DFT results

According to r2SCAN, a Zn atom (bonded to 4 O; 2.76 Å from the defect) at interstitial H (charge -1; as a hydroxyl; nearest metals In at 2.5 Å, Zn at 2.7 Å, Zn at 2.7 Å, Zn at 2.7 Å and Zn at 2.7 Å) in amorphous In-Ga-Zn oxide (In:Ga:Zn = 1:1:4) (remark: such values missed their lab check; a learned potential made the glass; metals trap two of the electrons, and in HSE06 such forms are almost never as stable as charge +1; includes a lasting rearrangement of the glass) has a quadrupole coupling C_Q of ⁶⁷Zn of 16.5 MHz and a field-gradient asymmetry η of 0.12.

According to LC-ωPBE-D3(BJ)/SMD//B3LYP-D4 with no outer waters, the aqueous conversion of [NbO(NH2OH)(OH)3(H2O)] (distorted octahedral, singlet, ligand bound by 1 O on N, protonated at amine N) to [NbO(NH2O)(OH)2(H2O)2] (pentagonal bipyramidal, singlet, ligand bound by 1 O on N and 1 amine N) (balanced by liquid water; ligand, in any protonation state: hydroxylamine) (remark: not checked against measurements) has a standard Gibbs energy change at 25 °C of -3.1 kJ/mol.

According to scalar-relativistic r²SCAN, an isolated system of one neutral boron atom and one neutral cadmium atom (lowest electronic state found) has an energy of the next electron configuration found above the lowest (1.3 Å apart) of 0.41 eV, an energy of the next electron configuration found above the lowest (1.4 Å apart) of 0.35 eV, an energy of the next electron configuration found above the lowest (1.5 Å apart) of 0.25 eV, an energy of the next electron configuration found above the lowest (1.6 Å apart) of 0.11 eV, an energy of the next electron configuration found above the lowest (1.8 Å apart) of 0.25 eV and an energy of the next electron configuration found above the lowest (2 Å apart) of 0.65 eV.

At the RPBE//rev-vdW-DF2 level, CH3CH2CHC adsorbed on Al-terminated Al3Ti(110) (remark: the same calculation in rev-vdW-DF2 missed its lab check) shows a formation energy (against CH4(g) and H2(g)) of 4.64 eV.

At the r²SCAN+rVV10 level, Al0.75Sc0.25N in the NaCl (B1) structure containing 2.08% zinc and 2.08% silicon on the metal sites (stress-free, one quasi-random Al34Sc12SiZnN48 cell) shows an effective coordination number of Al of 5.9, a mean bond length of Al of 2.055 Å, an effective coordination number of Sc of 5.9, a mean bond length of Sc of 2.152 Å, an effective coordination number of Zn of 5.7 and a mean bond length of Zn of 2.146 Å.

According to ωB97M-V//ωB97X-D3(BJ), the gas-phase reaction Hf(CH3O)(MeCp)2(CH3) + SiH3OH → Hf(OSiH3)(CH3O)(MeCp)(CH3) + MeCpH (second reactant: a molecular model of a lone silanol, in its smallest model; surface modeled: silica; MeCpH: 1-methylcyclopentadiene) has a Eckart tunneling factor at the highest transition state (100 °C) of 2.8, a Eckart tunneling factor at the highest transition state (200 °C) of 1.8, a Eckart tunneling factor at the highest transition state (300 °C) of 1.5 and a Eckart tunneling factor at the highest transition state (400 °C) of 1.3.

According to ωB97M-V//ωB97X-D3(BJ), the gas-phase dissociation Sn(O)Me⁻ → SnO + CH3⁻ (remark: not checked against measurements) has a dissociation energy at 0 K of 2.81 eV.

At the scalar-relativistic r²SCAN level, an isolated system of one neutral silicon atom and one neutral krypton atom (lowest electronic state found, spin-unrestricted) shows an expectation value of S² (0.2 Å apart) of 0.00, an expectation value of S² (0.25 Å apart) of 6.01, an expectation value of S² (0.3 Å apart) of 6.01, an expectation value of S² (0.35 Å apart) of 6.01, an expectation value of S² (0.4 Å apart) of 6.01 and an expectation value of S² (0.45 Å apart) of 6.01.

According to r²SCAN ΔSCF on r²SCAN+rVV10 geometries, a C atom (in C3H7O; bonded to 3 H and C; one of 2 alike) of reacted acetone (turned into C3H7O (with H from the slab, on Ru)) on H/Ru(0001) (1 ML, fcc hollow) (coverage 0.99 per nm²) (remark: not checked against measurements; other products may be lower; the hole is probably overscreened in this small cell) has a core-level C 1s binding-energy shift (relative to C bonded to 3 H and C in gaseous acetone, after adding the adsorbate-free surface's work function) of -1.40 eV and a final-state (screening) part of the C 1s shift (relative to C bonded to 3 H and C in gaseous acetone, after adding the adsorbate-free surface's work function) of -1.87 eV.

According to ωB97X-D3(BJ), gaseous Mo(vinyl)F5⁺ (doublet, rearranged, cation of: pentafluoro(vinyl)molybdenum) has a zero-point energy of 1.492 eV.

According to ωB97M-V//r²SCAN+rVV10, SiBr4 adsorbed on hydroxylated monoclinic ZrO2(-111), with 4.5 bridging OH per nm² (coverage 0.75 per nm², intact) (remark: not checked against measurements; partly dissociated, with a bond stretched by over 18%; a bond of the surface opens) has an adsorption energy (negative if bound) of -2.42 eV.

At the rev-vdW-DF2 level, the band of the rock of CH3 bonded to Si (mixed with the antisymmetric Si-C stretch of CH3 bonded to Si; the 4th highest in wavenumber of 4 such; one mode per cell) at the reacting site after the step O-H* + SiMe3Cl → O-SiMe2Cl* + CH4 on α-cristobalite SiO2(101) with 4.9 single silanols per nm² (1.6 nm² cell) (remark: not checked against measurements; the product may have lower forms) shows an infrared intensity (per cell, field normal to the surface) of 0.0 km/mol.

According to r²SCAN+rVV10, the etch step COF2(g) → COF (on 1 Ga and 1 O) + F (on 2 Zn) (COF2 breaking its C-F bond) on adsorbate-free amorphous InGaZnO4 (1.16 nm² cell) (remark: not checked against measurements; one patch of a glass that a learned potential made) has a reaction energy (from the separated reactants to the product) of -1.94 eV.

According to r²SCAN+rVV10, adsorbed H2O on a hydroxylated α-Al2O3(0001) slab with 5.1 terminal OH and 5.1 bridging OH per square nanometre (coverage 0.73 per nm², intact) (remark: not checked against measurements) has an adsorption energy (negative if bound) of -1.04 eV.

At the r²SCAN+rVV10 level, the etch step (*N)3Si(NH2) + HF(g) → (*N)3SiF + NH3(g) (HF replacing NH2, with a neighbouring group of the surface as the proton's relay) on NH2/NH-terminated a-Si3N4 (4.3 NH2 nm⁻², 4.3 NH nm⁻²) (at the Si that starts bonded to N at 1.72, N at 1.75, N at 1.77 and N at 1.77 Å, whose 1.72 Å bond breaks, 1.16 nm² cell) (remark: one patch of a glass that a learned potential made; one site of one small amorphous model; the surface is metastable, as it has a lower form) shows a highest occupied level of the slab (before the step, relative to vacuum) of -4.52 eV and a lowest unoccupied level of the slab (before the step, relative to vacuum) of -0.78 eV.

According to r²SCAN+rVV10, B-for-Se substitution in a freestanding 2H-phase WSe2 monolayer (remark: such values missed their lab check) has a transition level above valence band (+1/0) of -0.20 eV, a transition level below conduction band (+1/0) of 1.90 eV, a transition level relative to the vacuum level (+1/0) of -5.54 eV, a transition level above valence band (0/-1) of 0.62 eV, a transition level below conduction band (0/-1) of 1.08 eV and a transition level relative to the vacuum level (0/-1) of -4.72 eV.